Computed values

| Crystal | Space group | Theory | Result |
|---|---|---|---|
| Y2SnSe4 | Fd-3m | r²SCAN+rVV10 | shortest Sn–Se bond length 2.83 Å; shortest Y–Se bond length 2.86 Å |
| orthorhombic AuSc₆C₄ | No. 63 | DFT (r2SCAN) | shortest Sc–C bond length 2.17 Å; shortest Sc–Au bond length 2.77 Å |
| hexagonal In₃Zr₄ | No. 191 | DFT (r2SCAN) | minimum Zr–Zr interatomic distance 2.57 Å; minimum In–In interatomic distance 2.86 Å; shortest Zr–In bond length 3.20 Å |
| monoclinic Cu₂CeBa₂Te₅ | No. 12 | r²SCAN+rVV10 | shortest Cu–Te bond length 2.61 Å; shortest Ce–Te bond length 3.13 Å; shortest Ba–Te bond length 3.43 Å |
| CsScThSe5 | Cmcm | r²SCAN+rVV10 | minimum Se–Se interatomic distance 2.39 Å; shortest Sc–Se bond length 2.70 Å; shortest Th–Se bond length 2.96 Å; shortest Cs–Se bond length 3.59 Å |
| tetragonal Au₅Sc₄Ca | No. 123 | DFT (r2SCAN) | shortest Sc–Au bond length 2.85 Å; shortest Ca–Au bond length 3.19 Å |
| ScRh3Sb2 | C2/m | DFT (r2SCAN) | shortest Rh–Sb bond length 2.51 Å; shortest Sc–Rh bond length 2.79 Å |
| Ga2CrSbO8 | Cmmm | r²SCAN+U | shortest Cr–O bond length 1.82 Å; shortest Sb–O bond length 1.93 Å; shortest Ga–O bond length 1.95 Å |